Compound & System & Method & Widening of the opening (mean in-plane move of the nearest atoms away from the guest) [Å] & Largest displacement of an atom of the sheet [Å] & Deformation energy of the sheet [eV] & Net spin moment [μB] \\
\hline
one H2O molecule on free-standing monolayer h-BN with a triangular 16-atom hole (ten B and six N) whose 12 rim atoms are replaced by O & through-sheet diffusion saddle point, relaxed defect differs above and below, one side chosen as upper & r2SCAN+rVV10 & 0.00 & 0.04 & 0.01 & 0.00 \\